First-principles data

gas-phase dissociative electron attachment e⁻ + SiMe3(CF3) → SiMe3⁻ + CF3 by CCSD(T)//ωB97X-D3(BJ) (remark: not checked against measurements) -> thermochemical threshold energy at 0 K 3.14 eV
gas-phase dissociative ionization e⁻ + SeCl(NEt2) → SeCl + NEt2⁺ (rearranged) + 2 e⁻ by ωB97M-V//ωB97X-D3(BJ) (remark: not checked against measurements) -> thermochemical threshold energy at 0 K 7.36 eV
the gas-phase dissociative electron attachment e⁻ + Y(NH2)(OEt)2 → Y(NH2)(OEt)⁻ + OEt by CCSD(T)//ωB97X-D3(BJ) (remark: not checked against measurements; a structure keeps a stray imaginary mode) -> thermochemical threshold energy at 0 K 3.97 eV
the gas-phase dissociative electron attachment e⁻ + Ti(tBu)(OMe)3 → Ti(OMe)3 + tBu⁻ by ωB97M-V//ωB97X-D3(BJ) (remark: not checked against measurements) -> thermochemical threshold energy at 0 K 2.11 eV